First-principles data

| Crystal | Symmetry | Case | Theory | Remark | Substitution energy [eV] |
|---|---|---|---|---|---|
| Co$_3$Se$_4$O$_{10}$Cl$_2$ | #12 | substitutional In on the Co site ($\mathrm{In_{Co}}$) (site 1 of 2), 1-in-6 replacement | vdW-DF2 | doubtful: it includes the strain energy of another functional's geometry | -2.17 |
| GeSe$_2$ (germanium diselenide) | #122 | substitutional Pd on the Ge site ($\mathrm{Pd_{Ge}}$), 1-in-16 replacement | DFT-r2SCAN | - | 2.03 |